Within PET-MAD, in a cluster expansion on structures that the potential relaxed and DFT didn't, Pd₂PtTl₃ (No. 65) (pair: Pd Pt) is found to have a share of antisites at 1000 K by a learned potential's cluster expansion of 66.7 % and an ordering energy by a learned potential's cluster expansion of 1 meV per atom.